{"formula": "cubic Y2O3", "sg": "Ia-3", "case": "Sb on Y's site, on the Y site with 6 O neighbours at a mean 2.28 Å, net spin 0 μB at charge +2 and 1 μB at charge +1", "xc": "DD-r2SCAN", "remark": "one charge is never the lowest (negative U)", "configuration-coordinate difference ΔQ between the q = +2 and q = +1 equilibrium geometries [amu^½ Å]": 2.41, "maximum displacement of any atom between the q = +2 and q = +1 geometries [Å]": 0.29}
{"formula": "reaction Al(C2H5)3* → Al(C2H5)2* + C2H5* on Al-terminated θ-CuAl2(001) precovered with 1.1 iPr-amd per nm²", "case": "1.83 nm² cell, iPr-amd: N,N'-diisopropylacetamidinate", "xc": "RPBE//rev-vdW-DF2", "remark": "no saddle was found on the path", "highest energy on the proposed pathway, relative to the vapor-phase reactant [eV]": 0.75}
{"formula": "clean β-Si3N4(0001) slab", "case": "surface Si atom (bonded to 3 N, and to Cl of the adsorbate; 0.2 Å below the adsorbate-free surface's top heavy atom; one of 2 alike) beside reacted Si2Cl6 (split into Cl4Si2 (on N and Si) and 2 × Cl (on Si)), coverage 0.67 per nm²", "xc": "r2SCAN+rVV10", "remark": "the surface is metastable, as it has a lower form; other products may be lower", "smallest bonded Si–N distance [Å]": 1.73, "d_max(Si–N) [Å]": 1.76, "surface–adsorbate Si–Cl bond length [Å]": 2.02}
{"formula": "gaseous GeMe(OMe)", "case": "name: methoxo(methyl)germanium", "xc": "binary-encounter-Bethe (BEB) theory on G0W0 levels//ωB97X-D3(BJ)", "remark": "not checked against measurements", "electron-impact total ionization cross section (TICS) at 70 eV [Å²]": 11.9, "electron-impact total ionization cross section (TICS) at 100 eV [Å²]": 11.5, "electron-impact total ionization cross section (TICS) at 200 eV [Å²]": 8.98, "electron-impact total ionization cross section (TICS) at 500 eV [Å²]": 5.22, "electron-impact total ionization cross section (TICS) at 1000 eV [Å²]": 3.15}
{"formula": "Hf(NH2)F4(ads) → Hf(NH)F4(ads) + H(ads) on HfN(100) with mixed Hf/N termination", "xc": "harmonic transition-state theory on r2SCAN+rVV10//rev-vdW-DF2", "remark": "the same calculation in rev-vdW-DF2 missed its lab check on barriers", "log10(k1/s⁻¹), forward step, T = 200 °C": 0.3, "log10(k1/s⁻¹), forward step, T = 300 °C": 2.5, "log10(k1/s⁻¹), forward step, T = 400 °C": 4.0, "base-10 logarithm of the per-site reverse rate constant in s⁻¹ at 300 °C and unit coverages": -4.1}
{"formula": "amorphous In-Ga-Zn-O (In:Ga:Zn = 3:1:1)", "case": "O atom (bonded to 2 In, 1 Ga and 1 Zn at 1.89 to 2.28 Å), defect-free, quenched sample 7", "xc": "LAK on r2SCAN geometries", "remark": "such values missed their lab check; a learned potential made the glass", "¹⁷O quadrupolar coupling constant C_Q [MHz]": 2.03}
{"formula": "adsorbate-free NiO(100)", "case": "recoil ejection of Ni from the surface, kick along the outward normal to the Ni atom, which has 5 Ni-O bonds to the surface and lies 0.01 Å below the highest atom, 1.38 nm² cell at 0 K", "xc": "r2SCAN molecular dynamics", "remark": "not checked against measurements; from the kinematics of one elastic head-on hit from behind, so not a sputtering threshold", "minimum He ion energy needed to transfer the threshold recoil energy [eV]": 35.8, "minimum Ne ion energy needed to transfer the threshold recoil energy [eV]": 11.2, "minimum Ar ion energy needed to transfer the threshold recoil energy [eV]": 8.88, "minimum Kr ion energy needed to transfer the threshold recoil energy [eV]": 8.83, "minimum Xe ion energy needed to transfer the threshold recoil energy [eV]": 10.0, "minimum electron kinetic energy needed to reach the recoil threshold [keV]": 193}
{"formula": "a-Ga-Zn-O (cation ratio Ga:Zn = 1:2)", "case": "O atom (neighbours Ga at 1.83 Å (which has 3 O), Ga at 1.88 Å (4 O), Zn at 1.96 Å (4 O); 3.01 Å from the defect) at an O vacancy holding one H (charge 0; as H on metal; the missing O was bonded to 2 Ga and 1 Zn; nearest metals Zn at 1.7 Å, Ga at 2.1 Å, Ga at 2.1 Å, Ga at 3.4 Å and Zn at 3.4 Å)", "xc": "HSE06 on r2SCAN geometries", "remark": "a learned potential made the glass; it may ionize in a larger cell; this form is never the stable one in HSE06", "s-projected atomic spin population (PAW sphere) [electrons]": 0.007, "spin-up minus spin-down p occupancy of the atom's PAW sphere [electrons]": 0.036}
{"formula": "Hf-N bond breaking by aqueous HCl etchant on surface-oxidized Hf nitride (surface cluster model HfF3-NHHf(OH)3)", "case": "3 further explicit waters, etchant at 1 mol/L, its parts already together, a path on which the metal first binds the new group", "xc": "r2SCAN-D4/SMD//B3LYP-D4", "remark": "this method missed its lab check; the change with temperature is unreliable; the metal has fewer neighbors than in many solids, so may react far more easily than its film; the metal may hold too few waters; ωB97M-V's barriers on metals are below measured ones; forms with a further bridge, which can be much lower, were left out", "per-bond log10 TST rate (rate in s⁻¹) for 1 M preassociated etchant at T = 80 °C": 3.7}
{"formula": "the reaction Al(CH3)2Cl* → Al(CH3)2* + Cl* on Al-terminated γ-TiAl(110) precovered with 8.8 CH3 per nm²", "case": "1.37 nm² cell", "xc": "harmonic transition-state theory on RPBE//rev-vdW-DF2", "remark": "the layer has a lower arrangement that the search missed; the barrier may be too high, as the path starts above the reactants' lowest state; the saddle has no imaginary mode on a rigid slab; the surface itself rearranges; counts from the reactant's rearranged layer; the top may be too high, as its layer is in a higher form than the reactant's; the search may have missed a lower arrangement of the layer; may include a further rebuilding of the surface; the layer is metastable; may be too fast, as any rise to the separated fragments isn't counted", "log10 of the probability of reaction per impinging gas molecule at 300 °C, provided the layer does not block it": -32.6}
{"formula": "amorphous In-Ga-Zn-O (In:Ga:Zn = 2:3:1)", "case": "Ga atom (bonded to 4 O; 2.76 Å from the defect) at interstitial H (charge +1; as a hydroxyl; nearest metals Ga at 2.6 Å, Ga at 2.6 Å, In at 2.7 Å, Zn at 2.8 Å and Ga at 2.8 Å)", "xc": "HSE06 on r2SCAN geometries", "remark": "such values missed their lab check; a learned potential made the glass; includes a lasting rearrangement of the glass", "⁷¹Ga QCC (C_Q) [MHz]": 19.1}
{"formula": "initially bare amorphous HfO2 surface with O replaced by 2 F (7.5 per nm²)", "case": "recoil ejection of HfF5 from the surface, kick along the outward normal to the group HfF5 as a whole with ligands that it shared with its neighbours, which has 2 Hf-F and 4 F-Hf bonds to the surface and whose Hf lies 1.82 Å below the highest atom, 1.19 nm² cell at 0 K", "xc": "r2SCAN+rVV10 on r2SCAN geometries", "remark": "not checked against measurements; a learned potential made the glass", "neutral HfF5 removal energy at frozen geometry [eV]": 15.03}